First-principles data

AgOTe (space group P1, no. 1), -3% biaxial strain in the (001) plane by DFT-PBEsol → volume 19.0 Å³ per atom
C2N3Zr5 (space group P-6m2, no. 187) by OFR2 → volume 12.7 Å³ per atom